Calculated properties

WC run on NbVB4 [No. 71] (remark: doubtful: it includes the strain energy of another functional's geometry) finished: energy of mixing from NbB2 and VB2 in the P6/mmm structure = 27.64 meV/atom